{"compound": "HfZrSe4", "space_group": "I-4m2", "system": "(100) surface, 7.9 Å film", "method": "GGA-PBE", "conduction band minimum below the vacuum level [eV]": 5.0}
{"compound": "LiAsSe2", "space_group": "C2/m", "system": "(110) surface, 5.4 Å film", "method": "LDA", "conduction band minimum below the vacuum level [eV]": 5.0}
{"compound": "stishovite (SiO2)", "system": "(110) surface, 11.8 Å thick film", "measured": "SiO2 (phase not stated): electron affinity = 0.9 eV", "method": "GGA-PBE", "conduction band minimum below the vacuum level [eV]": 3.8}
{"compound": "SnSi2Ge3", "space_group": "#156", "system": "(11-20) surface, 8.0 Å layer with hydrogen surface passivation", "method": "GGA-PBEsol", "conduction band minimum below the vacuum level [eV]": 3.4}
{"compound": "Hf2TiSnS8", "space_group": "P2/m", "system": "sheet, 2 layers", "method": "LDA", "conduction band minimum below the vacuum level [eV]": 6.2}
{"compound": "TiSiO4", "space_group": "Cmmm", "system": "(100) surface, 12.6 Å film", "method": "HSE06", "conduction band minimum below the vacuum level [eV]": 5.8}
{"compound": "In2AlSb3", "space_group": "#156", "system": "(11-20) surface, 9.1 Å thick film", "method": "GGA-PBEsol", "conduction band minimum below the vacuum level [eV]": 4.0}
{"compound": "rock-salt CaS", "space_group": "Fm-3m", "system": "(001) surface, 5.6 Å film", "method": "PW91", "conduction band minimum below the vacuum level [eV]": 2.2}